Computed values

Y<sub>3</sub>SbO<sub>6</sub> (R-3)
functional: r2SCAN meta-GGA
incompressibility: 143 GPa

Rb<sub>3</sub>CsP<sub>2</sub>Br<sub>10</sub> (Pmm2)
functional: r2SCAN meta-GGA
incompressibility: 11 GPa

Ag3LaZr2 (P4/mmm)
functional: SevenNet-l3i5 (machine-learned potential)
incompressibility: 77 GPa

ZrTiC2 (P-3m1)
functional: DFT (PBEsol)
incompressibility: 247 GPa

CdSrS<sub>2</sub>O<sub>8</sub> (R-3), on the lattice of SrMgS2O8
functional: SevenNet-l3i5 (machine-learned potential)
incompressibility: 78 GPa

CaSrO<sub>4</sub> (C2)
functional: MACE-MPA-0 (machine-learned potential)
incompressibility: 86 GPa

Al<sub>5</sub>AgNi<sub>4</sub> (P4/mmm)
functional: PET-OMat-S (machine-learned potential)
incompressibility: 140 GPa

Cu<sub>6</sub>Ni (R-3)
functional: DFT (PBEsol)
incompressibility: 178 GPa

Al<sub>5</sub>Ru<sub>2</sub>Co<sub>2</sub>Rh (P4/mmm)
functional: r2SCAN meta-GGA
incompressibility: 209 GPa

Pd<sub>6</sub>ScSi<sub>2</sub> (P-62m)
functional: PET-MAD-S 1.6 (machine-learned potential)
incompressibility: 152 GPa

Sc4Au3Cu (P4/mmm)
functional: MACE-MPA-0 (machine-learned potential)
incompressibility: 83 GPa

NbB12 (Fm-3m)
functional: r2SCAN meta-GGA
incompressibility: 243 GPa

GaInCu<sub>2</sub>Ni<sub>4</sub> (I4/mmm)
functional: PET-OMat-S (machine-learned potential)
incompressibility: 155 GPa

CdPb<sub>4</sub>S<sub>2</sub>Se<sub>3</sub> (R-3m)
functional: HSE06 hybrid DFT
incompressibility: 57 GPa

FeCo2Ni (I-4m2)
functional: SevenNet-0 (machine-learned potential)
incompressibility: 152 GPa

PdBa<sub>2</sub>Te (R-3m)
functional: DFT-LDA
incompressibility: 37 GPa

Re<sub>4</sub>WTi<sub>5</sub> (P4/mmm), at 4 GPa
functional: r2SCAN meta-GGA
incompressibility: 246 GPa

Fe<sub>2</sub>V<sub>3</sub> (C2/m)
functional: DFT (PBEsol)
incompressibility: 245 GPa

Ga<sub>6</sub>K (Pm-3m)
functional: DFT (PBEsol)
incompressibility: 33 GPa

AuRb<sub>4</sub>I<sub>2</sub>Cl (Imma)
functional: PET-OMat-S (machine-learned potential)
incompressibility: 9 GPa

silver aluminum sulfide (AgAlS<sub>2</sub>) (P3m1)
functional: PET-OMat-S (machine-learned potential)
incompressibility: 76 GPa

Ge<sub>7</sub>C (Pmm2)
functional: PET-OMat-S (machine-learned potential)
incompressibility: 69 GPa

GaW<sub>2</sub>C (R3m), on the lattice of Nb2GaC
functional: r2SCAN meta-GGA
incompressibility: 130 GPa

SrCuMnGe2 (I-4m2)
functional: MACE-MPA-0 (machine-learned potential)
incompressibility: 60 GPa

aluminum monoselenide (AlSe) (P6<sub>3</sub>mc)
functional: PET-OMat-S+D3(BJ) (machine-learned potential)
incompressibility: 29 GPa

Hf<sub>6</sub>CN<sub>2</sub> (P-31m)
functional: SevenNet-0 (machine-learned potential)
incompressibility: 176 GPa

FeMnNbSc (F-43m)
functional: DFT (PBEsol)
incompressibility: 180 GPa

Sn<sub>4</sub>CuPd (P4/mmm), on the lattice of PdAgSn4
functional: DFT (PBEsol)
incompressibility: 58 GPa

NiRh<sub>2</sub>Sr<sub>2</sub> (Immm)
functional: PET-OMat-S (machine-learned potential)
incompressibility: 66 GPa

Cd<sub>3</sub>ZnTeSe<sub>3</sub> (R3m)
functional: MACE-MPA-0 (machine-learned potential)
incompressibility: 42 GPa

MgGaInSe<sub>4</sub> (R3m)
functional: SevenNet-l3i5 (machine-learned potential)
incompressibility: 24 GPa

zinc-blende CdTe (F-43m)
functional: DFT-LDA
incompressibility: 48 GPa
measured: bulk modulus 42.1 GPa